Crystal & Case & Method & Remark & Initial-state oxygen 1s core-electron binding energy minus its mean value in the film without defects [eV] & Initial-state O 1s core-level binding energy shift relative to the same atom in the defect-free structure [eV] \\
\hline
melt-quenched amorphous InGaZnO$_{4}$ (quench rate 3 K/ps) & O atom (bonded to 2 In and 1 Zn; 2.90 Å from the defect) at interstitial H (charge -1; as a hydroxyl; nearest metals In at 2.5 Å, Zn at 2.6 Å, In at 2.6 Å, Ga at 2.8 Å and Zn at 2.8 Å) & r2SCAN meta-GGA & not checked against measurements; a learned potential made the glass; it may ionize in a larger cell; metals trap two of the electrons, and in HSE06 such forms are almost never as stable as charge +1; without the cell's charged background, about 0.2 eV higher per unit of positive charge; with the core hole its sign may differ & -0.40 & 0.02 \\